Sc3FeGa3Ge2 [P-62m] by r2SCAN meta-GGA → modulus of elasticity in shear 69.0 GPa, Young's modulus of elasticity 168 GPa, Poisson ratio (ν) 0.22, theoretical density 5.94 g/cm^3, bulk modulus B 98.2 GPa, A^U 0.17
intermetallic Ba<sub>8</sub>CaMg<sub>2</sub> [Immm] by r2SCAN meta-GGA → Ba 5p electron count per atom (filled states) 6.0, occupied Ba 5p band center relative to the Fermi level -14.65 eV
intermetallic ScIr<sub>4</sub>Ga<sub>3</sub> [P4/mmm] by r2SCAN meta-GGA → C<sub>abs</sub>/V of a small sphere in water (400–700 nm) 11 μm²/μm³, C<sub>abs</sub>/V of a small sphere in water (700–1350 nm) 6.5 μm²/μm³
thallium strontium manganese chloride TlSrMnCl<sub>5</sub> [C2/c] by r2SCAN+U+rVV10 → DOS-weighted average of E − E<sub>VBM</sub> over occupied Cl 3p states -1.72 eV